Computed values

formula  symmetry  system  method  remark  result  measured
AuPt  -  (110) slab, ca. 8 Å thick  GGA-PBE  -  theoretical band-gap energy 0.00 eV  -
FeCoPtNi  P4mm  -  LDA  -  spin polarisation in the vicinity of the Fermi level -63.94 %; Voigt–Reuss–Hill shear modulus 118.3 GPa; VRH Young's modulus 307.4 GPa; second-order elastic constant C11 469.3 GPa; second-order elastic constant C12 126.3 GPa; second-order elastic constant C13 197.8 GPa  -
SiC (silicon carbide)  P6_3/mmc  (10-10) face, 12.4 Å thick film  GGA-PBE  doubtful: it includes the strain energy of another functional's geometry  surface energy 3.01 J/m^2  SiC (phase not stated): mean surface energy = 2.8 J/m² (ceramic)
Li2PdO2  Immm  -  GGA-PBEsol  -  E_f -1.43 eV/atom  -
HfTi2VO8  Pm  tantalum atom occupying a titanium lattice site (site 2 of 2), on 1 of 4 sublattice sites  GGA-PBEsol  doubtful: the moment doesn't fit the electron count, so bands are partly filled on this k-mesh  total spin magnetic moment of the cell 2.775 Bohr magnetons; maximum local spin moment 1.155 Bohr magnetons  -
TiNbCN  R3m  (11-20) surface, 4.6 Å film  GGA-PBEsol  -  work function 3.85 eV  -
CoAgSi2  Pmc2_1  -  r2SCAN+rVV10  -  density of states within about 0.4 eV of the Fermi energy 0.359 states/eV per atom  -
Hf2RuNi  P4/mmm  (110) face, 4.5 Å thick film  MACE-MPA-0 (machine-learned potential)  -  surface energy 1.68 J/m^2  -
Co (cobalt)  -  (111) slab, ~8 Å thick, outermost Co replaced by Au  RPBE  -  density of states within about 0.2 eV of the Fermi energy 0.406 states/eV per atom; spin polarisation in the vicinity of the Fermi level -38.94 %; maximum local spin moment 1.665 Bohr magnetons  -
AuBe5-type ZrNi5  F-43m  Au substituting for Ni (16-fold site), 1 in 20  RPBE  -  total spin magnetic moment of the cell 1.467 Bohr magnetons; maximum local spin moment 0.223 Bohr magnetons  -
Pb5CdTe6  P-1  neutral tellurium vacancy (next to 6 Pb), vs. pure elements, 24 atoms/cell  PET-OMAD-S (machine-learned potential)  -  E_f 1.78 eV  -
ZrSnSTe2Se  -  free-standing 2D crystal  LDA  -  ⟨d_NN⟩ 2.661 Å; thickness between the outermost atoms 3.711 Å; unit-cell edge length a 3.736 Å; length of lattice vector b 6.767 Å; average distance from Se to its 3 nearest neighbors 2.712 Å; average distance from Te to its 3 nearest neighbors 2.900 Å  -
Ni2AuInBi  P3m1  (11-20) surface, 8.7 Å film  GGA-PBEsol  -  density of states within about 0.2 eV of the Fermi energy 0.544 states/eV per atom  -
TaPtAl2  Pmc2_1  (010) face, 11.3 Å thick film  r²SCAN  -  density of states within about 0.2 eV of the Fermi energy 0.683 states/eV per atom  -
HfSiO4  I41/amd  (110) surface, 9.3 Å film  GGA-PBEsol  -  ⟨d_NN⟩ 1.717 Å; slab thickness d between the centres of the outermost atoms 8.853 Å; minimum interatomic distance 1.622 Å  -
Al5N2P2As  R3m  neutral copper at an interstitial site, vs. pure elements, 30 atoms/cell  AM05  doubtful: it includes the strain energy of another functional's geometry  E_f 1.21 eV  -
Na3BiO4  P2/c  Ag substituting for Na (site 3 of 3), 1 in 12  r²SCAN  -  substitutional energy 2.99 eV  -
Ga2AlAsSb2  -  (010) slab, ~9 Å thick ({100} of the parent tetragonal lattice)  HSE06@PBE  -  ionization potential 4.97 eV  -
tetragonal zirconium dihydride  -  neutral boron at an interstitial site, periodic cell with 24 atoms  TPSS  -  density of states within about 0.4 eV of the Fermi energy 0.275 states/eV per atom  -
Al3GaH12  R-3m  -  GGA-PBEsol  -  volume 11.6 A^3/atom  -
fcc tin  -  (111) face, 5.6 Å thick film  r²SCAN  -  work function 4.15 eV  Sn (I41/amd): work function = 4.38 eV (clean surface in vacuum)
CaMnSi  P4/nmm  neutral Ca vacancy, 24-atom cell  GGA-PBE  -  average outward displacement of the defect's nearest neighbors -0.012 Å; largest host-atom relaxation distance 0.154 Å  -
Mg2CdZnO4  P3m1  neutral Cd vacancy, 32-atom cell  HSE06  -  theoretical max. energy gap near E_F 1.488 eV; theoretical ε(lowest unoccupied) − ε(highest occupied) 0.585 eV; total spin magnetic moment of the cell 2 Bohr magnetons; maximum local spin moment 0.548 Bohr magnetons  -
TaC (tantalum carbide)  -  (001) slab, ~13 Å thick, outermost Ta replaced by Mo  LDA  -  density of states within about 0.2 eV of the Fermi energy 0.410 states/eV per atom  -